We ran r2SCAN+rVV10 with HSE06 band edges on I4/mmm Ca4As2O(101) on P-3m1 Ag2BaS2(10-11) and found that its valence offset (film less substrate) is 1.47 eV and its conduction offset (film less substrate) is 1.34 eV.
When Pnma GeSe(100) on P63/m Si3N4(10-10) is calculated with r2SCAN+rVV10 with HSE06 band edges, the valence offset (film less substrate) is 1.67 eV and the conduction offset (film less substrate) is -2.79 eV.
We ran r2SCAN+rVV10 on tetragonal cadmium germanium arsenide (110)/tetragonal silver gallium selenide (110), coincidence cell 3 (remark: this method missed its lab check) and found that its valence offset (film less substrate) is 0.53 eV and its conduction offset (film less substrate) is -0.17 eV.
We ran r2SCAN+rVV10 with HSE06 band edges on monoclinic zirconia(11-1)/cubic cadmium telluride (100) and found that its valence offset (film less substrate) is -3.28 eV and its conduction offset (film less substrate) is 0.63 eV.